Compound & Symmetry & Case & Functional & Remark & Result & measured \\
\hline
Sr$_2$ZrTiO$_6$ & P4/mmm & P4/mmm order with 33% unlike pairs & DFT (PBE) & - & theoretical band gap 1.88 eV & - \\
Li$_3$AgCl$_3$Br & I4mm & - & DFT (PBE) & doubtful & maximum distance from Cl to its first-shell neighbors 2.893 Å & - \\
lonsdaleite (C) & P63/mmc & - & revPBE & - & G$_{VRH}$ 507.8 GPa; VRH-averaged elastic modulus E 1079 GPa; single-crystal elastic constant C11 1140 GPa; single-crystal elastic constant C12 88.04 GPa; single-crystal elastic constant C13 -0.62 GPa & C (diamond, Fd-3m): shear modulus 530.6 GPa (300 K), Young's modulus 1140 GPa \\
Fe$_4$Ni & Fmmm & - & PET-OMat-S (machine-learned potential) & - & volume 11.4 Å³ per atom & - \\
Pt3PdGeSi3 & Pm & -1% uniaxial strain along [010] & DFT (PBEsol) & - & density of states within about 0.2 eV of the Fermi energy 0.247 states/eV per atom; strain energy 0.592 meV per atom; σ$_{uniaxial}$ (tensile > 0) -1.249 GPa & - \\
Sn7Si5 & P3m1 & - & SevenNet-l3i5 (machine-learned potential) & - & G$_{VRH}$ 15.19 GPa; VRH-averaged elastic modulus E 41.63 GPa; single-crystal elastic constant C11 72.28 GPa; single-crystal elastic constant C12 40.06 GPa; single-crystal elastic constant C13 42.09 GPa; single-crystal elastic constant C33 90.10 GPa & - \\
willemite-II Si3N4 & I-43d & - & PET-MAD-S 1.6 (machine-learned potential) & - & total energy with respect to the P63/m structure 93.16 meV per atom & - \\
rutile SnO2 & P42/mnm & - & DFT (PBEsol) & doubtful: it includes the strain energy of another functional's geometry & ΔE$_f$ -1.75 eV atom⁻¹ & formation enthalpy -580.7 kJ/mol (tetragonal, 298 K) \\
ordered Hf$_{0.25}$Ti$_{0.75}$Si & Pm & -1% biaxial strain in the (001) plane & r2SCAN meta-GGA & - & a 5.009 Å; b 3.630 Å; unit-cell edge length c 6.671 Å; density 5.948 g cm⁻³; nearest-neighbor distance averaged over all atoms 2.485 Å; d$_{min}$(Ti–first shell) 2.553 Å & - \\
Cd$_7$S$_6$Se & R3m & - & DFT (PBE) & - & reciprocal of the direction-averaged inverse hole effective mass 0.367 m_e & - \\
NaMgAs & P4/nmm & -0.75% biaxial strain in the (001) plane & r2SCAN+rVV10 & - & theoretical band gap 1.74 eV & - \\
ordered Na$_{0.75}$Rb$_{0.25}$F & Imma & Imma order with 50% unlike pairs & DFT (PBE) & - & volume 16.9 Å³ per atom & - \\
cubic potassium hexachlorostannate & - & - & PET-OMat-S (machine-learned potential) & - & ΔE$_f$ -1.64 eV atom⁻¹ & formation enthalpy -1482 kJ/mol (cubic) \\
ZrV$_4$N$_5$ & R-3m & - & GFN1-xTB (tight binding) & doubtful: it relaxed to a cell whose proportions differ from the given one's by over 8% & volume 8.7 Å³ per atom & - \\
NaZn$_2$Ge$_2$ & I4/mmm & -2% uniaxial strain along [001] & DFT (PBEsol) & - & volume 18.5 Å³ per atom & - \\
AgLi$_3$H$_8$N$_4$ & I-4 & +1.5% biaxial strain in the (001) plane & MACE-MPA-0+D3(BJ) (machine-learned potential) & - & strain energy 0.690 meV per atom; direction-averaged in-plane stress σ$_{ip}$ (positive for tension) 0.834 GPa & - \\